{"formula": "Nb2MoSn", "sg": "No. 131", "xc": "r²SCAN", "width of the spectral range with hyperbolic behavior [eV]": 0.00, "chroma √(a*² + b*²)": 2, "CIELAB L*": 80, "CIE a*": 0.00, "CIELAB yellow-blue coordinate b*": -2, "smallest principal plasma frequency ħω_p [eV]": 2.41}
{"formula": "Au4Cd", "sg": "No. 87", "xc": "r²SCAN", "width of the spectral range with hyperbolic behavior [eV]": 0.00, "chroma √(a*² + b*²)": 25, "CIELAB L*": 89, "CIE a*": 8, "CIELAB yellow-blue coordinate b*": 24, "smallest principal plasma frequency ħω_p [eV]": 8.57}
{"formula": "breithauptite (NiSb)", "sg": "No. 194", "xc": "r²SCAN", "width of the spectral range with hyperbolic behavior [eV]": 0.00, "chroma √(a*² + b*²)": 20, "CIELAB L*": 79, "CIE a*": -1, "CIELAB yellow-blue coordinate b*": 20, "smallest principal plasma frequency ħω_p [eV]": 6.14}
{"formula": "AuCu3-type YSn3", "xc": "r²SCAN", "width of the spectral range with hyperbolic behavior [eV]": 0.00, "CIELAB L*": 88, "smallest principal plasma frequency ħω_p [eV]": 7.66}
{"formula": "V3GeC", "sg": "No. 63", "xc": "r²SCAN", "width of the spectral range with hyperbolic behavior [eV]": 0.00, "chroma √(a*² + b*²)": 5, "CIELAB L*": 77, "CIE a*": 1, "CIELAB yellow-blue coordinate b*": 5, "smallest principal plasma frequency ħω_p [eV]": 2.41}
{"formula": "NbRhSi", "sg": "No. 62", "xc": "r²SCAN", "width of the spectral range with hyperbolic behavior [eV]": 0.00, "chroma √(a*² + b*²)": 3, "CIELAB L*": 79, "CIE a*": 1, "CIELAB yellow-blue coordinate b*": 3, "smallest principal plasma frequency ħω_p [eV]": 1.66}
{"formula": "Sc2Zr3S7", "sg": "No. 2", "xc": "r²SCAN", "width of the spectral range with hyperbolic behavior [eV]": 0.00, "chroma √(a*² + b*²)": 20, "CIELAB L*": 49, "CIE a*": 20, "CIELAB yellow-blue coordinate b*": 0.00, "smallest principal plasma frequency ħω_p [eV]": 3.31}
{"formula": "YSc2SbTe2", "sg": "No. 194", "xc": "r²SCAN", "width of the spectral range with hyperbolic behavior [eV]": 0.00, "chroma √(a*² + b*²)": 4, "CIELAB L*": 61, "CIE a*": 4, "CIELAB yellow-blue coordinate b*": -2, "smallest principal plasma frequency ħω_p [eV]": 3.06}
{"formula": "InTa2Se4", "sg": "No. 44", "xc": "r2SCAN+rVV10", "width of the spectral range with hyperbolic behavior [eV]": 0.29, "chroma √(a*² + b*²)": 9, "CIELAB L*": 64, "CIE a*": 2, "CIELAB yellow-blue coordinate b*": -8, "smallest principal plasma frequency ħω_p [eV]": 0.45}
{"formula": "Ba2CaHg2", "sg": "No. 127", "xc": "r2SCAN+rVV10", "width of the spectral range with hyperbolic behavior [eV]": 0.00, "chroma √(a*² + b*²)": 16, "CIELAB L*": 82, "CIE a*": -3, "CIELAB yellow-blue coordinate b*": 16, "smallest principal plasma frequency ħω_p [eV]": 2.59}
{"formula": "BaNi2Sb2", "sg": "No. 139", "xc": "r²SCAN", "width of the spectral range with hyperbolic behavior [eV]": 0.00, "chroma √(a*² + b*²)": 12, "CIELAB L*": 68, "CIE a*": 5, "CIELAB yellow-blue coordinate b*": 11, "smallest principal plasma frequency ħω_p [eV]": 3.88}
{"formula": "CaPtSb", "sg": "Pnma", "xc": "r²SCAN", "width of the spectral range with hyperbolic behavior [eV]": 0.00, "chroma √(a*² + b*²)": 4, "CIELAB L*": 67, "CIE a*": -1, "CIELAB yellow-blue coordinate b*": -3, "smallest principal plasma frequency ħω_p [eV]": 3.22}
{"formula": "YHg3", "sg": "P63/mmc", "xc": "r²SCAN", "width of the spectral range with hyperbolic behavior [eV]": 0.00, "chroma √(a*² + b*²)": 6, "CIELAB L*": 84, "CIE a*": 3, "CIELAB yellow-blue coordinate b*": 5, "smallest principal plasma frequency ħω_p [eV]": 5.11}
{"formula": "NiAs-type CuSn", "sg": "P63/mmc", "xc": "r²SCAN", "width of the spectral range with hyperbolic behavior [eV]": 0.00, "chroma √(a*² + b*²)": 3, "CIELAB L*": 93, "CIE a*": -2, "CIELAB yellow-blue coordinate b*": 3, "smallest principal plasma frequency ħω_p [eV]": 7.66}
{"formula": "SrLaSi3", "sg": "No. 63", "xc": "r²SCAN", "width of the spectral range with hyperbolic behavior [eV]": 0.00, "chroma √(a*² + b*²)": 7, "CIELAB L*": 66, "CIE a*": 6, "CIELAB yellow-blue coordinate b*": -4, "smallest principal plasma frequency ħω_p [eV]": 2.04}
{"formula": "RhO2", "sg": "No. 136", "xc": "r²SCAN", "width of the spectral range with hyperbolic behavior [eV]": 0.00, "chroma √(a*² + b*²)": 14, "CIELAB L*": 58, "CIE a*": 0.00, "CIELAB yellow-blue coordinate b*": -14, "smallest principal plasma frequency ħω_p [eV]": 2.94}
{"formula": "YIrP", "sg": "I41md", "xc": "r²SCAN", "width of the spectral range with hyperbolic behavior [eV]": 0.00, "chroma √(a*² + b*²)": 4, "CIELAB L*": 75, "CIE a*": -3, "CIELAB yellow-blue coordinate b*": 2, "smallest principal plasma frequency ħω_p [eV]": 2.98}
{"formula": "NbC", "sg": "No. 194", "xc": "r²SCAN", "width of the spectral range with hyperbolic behavior [eV]": 0.00, "chroma √(a*² + b*²)": 1, "CIELAB L*": 74, "CIE a*": 0.00, "CIELAB yellow-blue coordinate b*": -1, "smallest principal plasma frequency ħω_p [eV]": 4.04}
{"formula": "Li6Co7Al16", "sg": "No. 225", "xc": "r²SCAN", "width of the spectral range with hyperbolic behavior [eV]": 0.00, "chroma √(a*² + b*²)": 10, "CIELAB L*": 67, "CIE a*": 4, "CIELAB yellow-blue coordinate b*": -10, "smallest principal plasma frequency ħω_p [eV]": 2.92}
{"formula": "C15 YPt2", "xc": "r2SCAN+rVV10", "width of the spectral range with hyperbolic behavior [eV]": 0.00, "chroma √(a*² + b*²)": 5, "CIELAB L*": 83, "CIE a*": -5, "CIELAB yellow-blue coordinate b*": 0.00, "smallest principal plasma frequency ħω_p [eV]": 3.75}
{"formula": "Sr4Cu4Cd", "sg": "No. 164", "xc": "r²SCAN", "width of the spectral range with hyperbolic behavior [eV]": 0.00, "chroma √(a*² + b*²)": 16, "CIELAB L*": 82, "CIE a*": 5, "CIELAB yellow-blue coordinate b*": 15, "smallest principal plasma frequency ħω_p [eV]": 3.57}
{"formula": "Pd2Al", "sg": "No. 62", "xc": "r²SCAN", "width of the spectral range with hyperbolic behavior [eV]": 0.00, "chroma √(a*² + b*²)": 9, "CIELAB L*": 82, "CIE a*": 0.00, "CIELAB yellow-blue coordinate b*": 9, "smallest principal plasma frequency ħω_p [eV]": 3.90}
{"formula": "In3NbS2", "sg": "No. 187", "xc": "r2SCAN+rVV10", "width of the spectral range with hyperbolic behavior [eV]": 0.22, "chroma √(a*² + b*²)": 5, "CIELAB L*": 84, "CIE a*": 3, "CIELAB yellow-blue coordinate b*": 4, "smallest principal plasma frequency ħω_p [eV]": 1.01}
{"formula": "CsPd2Si2", "sg": "No. 139", "xc": "r²SCAN", "width of the spectral range with hyperbolic behavior [eV]": 0.66, "chroma √(a*² + b*²)": 14, "CIELAB L*": 76, "CIE a*": -11, "CIELAB yellow-blue coordinate b*": 8, "smallest principal plasma frequency ħω_p [eV]": 1.61}
{"formula": "SrCu2As2", "sg": "I4/mmm", "xc": "r²SCAN", "width of the spectral range with hyperbolic behavior [eV]": 0.48, "chroma √(a*² + b*²)": 9, "CIELAB L*": 74, "CIE a*": -6, "CIELAB yellow-blue coordinate b*": 6, "smallest principal plasma frequency ħω_p [eV]": 3.36}
{"formula": "CaAlB4", "sg": "No. 191", "xc": "r²SCAN", "width of the spectral range with hyperbolic behavior [eV]": 0.00, "chroma √(a*² + b*²)": 7, "CIELAB L*": 61, "CIE a*": 5, "CIELAB yellow-blue coordinate b*": 5, "smallest principal plasma frequency ħω_p [eV]": 3.36}
{"formula": "Nb2In7C", "sg": "No. 166", "xc": "r²SCAN", "width of the spectral range with hyperbolic behavior [eV]": 0.00, "chroma √(a*² + b*²)": 2, "CIELAB L*": 90, "CIE a*": 1, "CIELAB yellow-blue coordinate b*": 1, "smallest principal plasma frequency ħω_p [eV]": 3.58}
{"formula": "LiNbPd2", "sg": "Fm-3m", "xc": "r²SCAN", "width of the spectral range with hyperbolic behavior [eV]": 0.00, "chroma √(a*² + b*²)": 5, "CIELAB L*": 77, "CIE a*": -3, "CIELAB yellow-blue coordinate b*": 5, "smallest principal plasma frequency ħω_p [eV]": 4.59}
{"formula": "YTe5", "sg": "No. 129", "xc": "r2SCAN+rVV10", "width of the spectral range with hyperbolic behavior [eV]": 1.69, "chroma √(a*² + b*²)": 21, "CIELAB L*": 87, "CIE a*": -5, "CIELAB yellow-blue coordinate b*": 20, "smallest principal plasma frequency ħω_p [eV]": 0.46}
{"formula": "HfAlB4", "sg": "No. 191", "xc": "r²SCAN", "width of the spectral range with hyperbolic behavior [eV]": 0.00, "chroma √(a*² + b*²)": 4, "CIELAB L*": 71, "CIE a*": 3, "CIELAB yellow-blue coordinate b*": 3, "smallest principal plasma frequency ħω_p [eV]": 5.62}
{"formula": "Rh4SiP", "sg": "No. 123", "xc": "r²SCAN", "width of the spectral range with hyperbolic behavior [eV]": 0.00, "chroma √(a*² + b*²)": 7, "CIELAB L*": 75, "CIE a*": -2, "CIELAB yellow-blue coordinate b*": -6, "smallest principal plasma frequency ħω_p [eV]": 7.18}
{"formula": "SrIn2C4", "sg": "No. 191", "xc": "r2SCAN+rVV10", "width of the spectral range with hyperbolic behavior [eV]": 0.00, "chroma √(a*² + b*²)": 10, "CIELAB L*": 77, "CIE a*": -6, "CIELAB yellow-blue coordinate b*": -8, "smallest principal plasma frequency ħω_p [eV]": 1.44}